DFT (r2SCAN) gives tetragonal CoRh2Zn (P4/mmm) a K0 of 209 GPa.
r²SCAN+U predicts that FeMoO4 (P-1) has a K0 of 133 GPa.
r²SCAN+rVV10 gives tetragonal LiTlMgZnS4 (I-4) a K0 of 53 GPa.
DFT (r2SCAN) gives monoclinic CaYCrNbO6 (Pc) a K0 of 187 GPa.
DFT (r2SCAN) gives orthorhombic IrCu3 (Pmmn) a K0 of 196 GPa.
DFT (r2SCAN) predicts that hexagonal HfNbGe (P63/mmc) has a K0 of 156 GPa.
r²SCAN+rVV10 predicts that tetragonal ordered ThCd0.5Zn0.5AsN (P4/nmm) has a K0 of 84 GPa.
DFT (r2SCAN) gives rhombohedral Nb3PbC2S2 (R-3m) a K0 of 133 GPa.
DFT (r2SCAN) predicts that monoclinic ordered RhIn0.8Al0.2 (P2/m) has a K0 of 176 GPa.
DFT (r2SCAN) predicts that rhombohedral InAlO3 (R3c) has a K0 of 191 GPa.
DFT (r2SCAN) predicts that Sc2HfO5 (C2/c) has a K0 of 184 GPa.
r²SCAN+U predicts that cubic Cu3NbO4 (I23) has a K0 of 75 GPa.